Calculated properties

We ran r2SCAN on tantalum monohydride (TaH) (space group Cccm, No. 66) and found that its electric field gradient Vzz at Ta is 4.67 ×10²¹ V/m², its (Vxx − Vyy)/Vzz at the Ta site is 0.43, its Ta NQCC (absolute value) is 358 MHz, its highest zero-field quadrupole resonance frequency of the Ta nuclei is 75.3 MHz, its electric field gradient Vzz at H is -0.40 ×10²¹ V/m² and its (Vxx − Vyy)/Vzz at the H site is 0.20. We ran r2SCAN on Ca2ZnSi (space group P21/m) and found that its electric field gradient Vzz at Zn is 12.1 ×10²¹ V/m², its (Vxx − Vyy)/Vzz at the Zn site is 0.13, its Zn NQCC (absolute value) is 35.7 MHz, its highest zero-field quadrupole resonance frequency of the Zn nuclei is 10.7 MHz, its electric field gradient Vzz at Si is -0.26 ×10²¹ V/m² and its (Vxx − Vyy)/Vzz at the Si site is 0.20. We ran r2SCAN on Nb2WFe5B2 (space group P4/mbm) and found that its electric field gradient Vzz at B is -0.27 ×10²¹ V/m², its (Vxx − Vyy)/Vzz at the B site is 0.34, its B NQCC (absolute value) is 0.264 MHz and its highest zero-field quadrupole resonance frequency of the B nuclei is 0.134 MHz. When Sn3Ag2Sr3 (space group Cmcm, No. 63) is calculated with r2SCAN, the electric field gradient Vzz at Ag is 7.13 ×10²¹ V/m² and the (Vxx − Vyy)/Vzz at the Ag site is 0.44. When Pt2RhFe3 (space group P4/mmm, No. 123) is calculated with r2SCAN, the electric field gradient Vzz at Rh is 1.44 ×10²¹ V/m² and the (Vxx − Vyy)/Vzz at the Rh site is 0.00. We ran r2SCAN on Y3Rh3Si2 (space group Pnma) and found that its electric field gradient Vzz at Si is 1.65 ×10²¹ V/m² and its (Vxx − Vyy)/Vzz at the Si site is 0.93. We ran r2SCAN+rVV10 on AsSe5 (space group Cm, No. 8) and found that its electric field gradient Vzz at As is 3.11 ×10²¹ V/m², its (Vxx − Vyy)/Vzz at the As site is 0.90, its As NQCC (absolute value) is 23.4 MHz and its highest zero-field quadrupole resonance frequency of the As nuclei is 13.2 MHz. When phosphonium bromide (PH4Br) (space group P4/nmm, No. 129) is calculated with r2SCAN+rVV10, the electric field gradient Vzz at P is -0.192 ×10²¹ V/m², the (Vxx − Vyy)/Vzz at the P site is 0.00, the electric field gradient Vzz at H is 1.57 ×10²¹ V/m², the (Vxx − Vyy)/Vzz at the H site is 0.01, the H NQCC (absolute value) is 0.108 MHz and the highest zero-field quadrupole resonance frequency of the H nuclei is 0.081 MHz. We ran r2SCAN+rVV10 on YBiTe3 (space group R3m) and found that its electric field gradient Vzz at Y is 0.45 ×10²¹ V/m², its (Vxx − Vyy)/Vzz at the Y site is 0.00, its electric field gradient Vzz at Bi is 2.01 ×10²¹ V/m², its (Vxx − Vyy)/Vzz at the Bi site is 0.00, its Bi NQCC (absolute value) is 20.5 MHz and its highest zero-field quadrupole resonance frequency of the Bi nuclei is 3.42 MHz. When SrBi2O4 (space group R-3m) is calculated with r2SCAN+rVV10, the electric field gradient Vzz at Sr is 6.33 ×10²¹ V/m², the (Vxx − Vyy)/Vzz at the Sr site is 0.00, the Sr NQCC (absolute value) is 46.7 MHz, the highest zero-field quadrupole resonance frequency of the Sr nuclei is 7.78 MHz, the electric field gradient Vzz at Bi is -85.7 ×10²¹ V/m² and the (Vxx − Vyy)/Vzz at the Bi site is 0.00. We ran r2SCAN on CuRh9V2 (space group P4/mmm, No. 123) and found that its electric field gradient Vzz at V is 0.15 ×10²¹ V/m², its (Vxx − Vyy)/Vzz at the V site is 0.00, its V NQCC (absolute value) is 0.187 MHz, its highest zero-field quadrupole resonance frequency of the V nuclei is 0.040 MHz, its electric field gradient Vzz at Cu is 1.27 ×10²¹ V/m² and its (Vxx − Vyy)/Vzz at the Cu site is 0.00. We ran r2SCAN on AlLa5 (space group Cmmm, No. 65) and found that its electric field gradient Vzz at Al is -0.80 ×10²¹ V/m², its (Vxx − Vyy)/Vzz at the Al site is 0.39, its Al NQCC (absolute value) is 2.83 MHz and its highest zero-field quadrupole resonance frequency of the Al nuclei is 0.824 MHz. We ran r2SCAN on InRhTi2 (space group P4/mmm, No. 123) and found that its electric field gradient Vzz at Ti is 0.60 ×10²¹ V/m², its (Vxx − Vyy)/Vzz at the Ti site is 0.00, its Ti NQCC (absolute value) is 3.60 MHz, its highest zero-field quadrupole resonance frequency of the Ti nuclei is 0.771 MHz, its electric field gradient Vzz at Rh is 1.95 ×10²¹ V/m² and its (Vxx − Vyy)/Vzz at the Rh site is 0.00. We ran r2SCAN on ZrTi3Fe2 (space group P4/mmm) and found that its electric field gradient Vzz at Zr is -3.40 ×10²¹ V/m², its (Vxx − Vyy)/Vzz at the Zr site is 0.00, its Zr NQCC (absolute value) is 14.4 MHz, its highest zero-field quadrupole resonance frequency of the Zr nuclei is 4.33 MHz and its electric field gradient Vzz at Fe is -0.04 ×10²¹ V/m². We ran r2SCAN on NaAg2RhF6 (space group R-3) and found that its electric field gradient Vzz at Rh is -1.60 ×10²¹ V/m², its (Vxx − Vyy)/Vzz at the Rh site is 0.00, its electric field gradient Vzz at F is 12.6 ×10²¹ V/m² and its (Vxx − Vyy)/Vzz at the F site is 0.20. When AlZnPt6 (space group P4/mmm, No. 123) is calculated with r2SCAN, the electric field gradient Vzz at Zn is 0.58 ×10²¹ V/m², the (Vxx − Vyy)/Vzz at the Zn site is 0.00, the Zn NQCC (absolute value) is 1.70 MHz, the highest zero-field quadrupole resonance frequency of the Zn nuclei is 0.510 MHz, the electric field gradient Vzz at Al is -0.23 ×10²¹ V/m² and the (Vxx − Vyy)/Vzz at the Al site is 0.00.